Formula  Space group  Method  Theoretical density [g/cm³]  Nearest-neighbor distance averaged over all atoms [Å]  Unit cell dimension a [Å]  Average nearest-neighbor distance at the 8-coordinate Ru site [Å]
Mn4Rh4Ir3RuSi4  No. 215  GGA-PBEsol  11.37  2.553  5.921  2.547